r²SCAN+rVV10 predicts that the reaction Si-H* + ZrI4 → Si-ZrI3* + HI (ligand exchange on a hydrogen-ended surface) on H-saturated Si(100)-2×1 (two H per dimer, one on each Si) (computational cell spanning 1.18 nm^2) (remark: its k-points omit Γ, so the gap may be too wide) has a lowest unoccupied level of the slab (after the step, with any gaseous product gone, relative to vacuum) of -3.99 eV. HSE06-D3(BJ)//r²SCAN+rVV10 predicts that the reaction O-H* + O-Sn(OH)3* → (O)2Sn(OH)2* + H2O (condensation; following O-H* + SnCl4 → O-SnCl3* + HCl and then O-SnCl3* + H2O → O-SnCl2(OH)* + HCl and then O-SnCl2(OH)* + H2O → O-SnCl(OH)2* + HCl and then O-SnCl(OH)2* + H2O → O-Sn(OH)3* + HCl; the grafted Sn is bonded to one O and two OH of the surface) on hydroxylated α-phase Al2O3(0001) at 15.3 bridging OH per nm² (computational cell spanning 1.37 nm^2) has a lowest unoccupied level of the slab (after the step, with any gaseous product gone, relative to vacuum) of -1.52 eV. HSE06-D3(BJ)//r²SCAN+rVV10 predicts that the reaction AsH2C(CH3)3(g) + Cl* → AsHC(CH3)3* + HCl(g) (exchange with a surface group; the molecule's H atom bonds to the surface group's Cl atom, and the rest of the molecule stays on the surface) at a surface In atom on mixed-dimer InP(001)-(2×4) surface, otherwise clean (a neighbouring P is H-terminated, 2.77 nm² supercell) (remark: its k-points omit Γ, so the gap may be too wide) has a lowest unoccupied level of the slab (after the step, with any gaseous product gone, relative to vacuum) of -2.75 eV. HSE06-D3(BJ)//r²SCAN+rVV10 predicts that the reaction O-H* + In(NMe2)3 → O-In(NMe2)2* + HNMe2 (first ligand exchange) on a-InGaZnO4 slab with a surface OH concentration of 6.9 per nm² (computational cell spanning 1.16 nm^2) (remark: one patch of a glass that a learned potential made) has a lowest unoccupied level of the slab (after the step, with any gaseous product gone, relative to vacuum) of -3.29 eV. HSE06-D3(BJ)//r²SCAN+rVV10 predicts that the reaction H* + H* → H2(g) (recombinative desorption) at neighbouring atoms of two dimers in one row (Si-H and Si-H) on H-covered Si0.25Ge0.75(001)-2×1, strained to the lattice of Si (−3.0%) (computational cell spanning 2.36 nm^2) (remark: its k-points omit Γ, so the gap may be too wide; one random arrangement of the alloy) has a lowest unoccupied level of the slab (after the step, with any gaseous product gone, relative to vacuum) of -3.72 eV.